Computed values

Cl at the asymmetric 104° grain boundary (2 -3 5)/(-1 0 -1) in MnP-type NiSi, lowest arrangement found, 3.16 solute atoms per nm²
functional: PBEsol
remark: not checked against measurements; the solute changed the boundary's structure; a lower structure may exist
segregation energy averaged over the solute atoms (from the most favourable site in bulk NiSi, negative for binding): -4.77 eV